Calculated properties

| crystal | space group | method | average electron effective mass [m_0] |
|---|---|---|---|
| ZrSn$_2$Se$_6$ | P$\bar{3}$m1 | r²SCAN+D3(BJ) | 0.44 |